We ran r2SCAN+U+rVV10 on manganese tin bromide (Mn₃Sn₅Br₁₆) (space group Cm) and found that its avg. Bader charge (Mn) is 1.36 e, its avg. Bader charge (Sn) is 1.19 e and its avg. Bader charge (Br) is -0.63 e.